a-InGaZnO4 obtained at a quenching rate of 270 K ps⁻¹, O atom (bonded to 2 In and 3 Zn at 2.08 to 2.33 Å), pristine, quenched model 4 | r²SCAN with semicore states (remark: such values missed their lab check; a learned potential made the glass) | quadrupole coupling C_Q of ¹⁷O: 2.23 MHz